Task: estimate the r2SCAN+D3(BJ) result for Na2AgAsTe4 in I-4 (remark: without LO-TO splitting).
Answer: top zone-centre optical mode 223 1/cm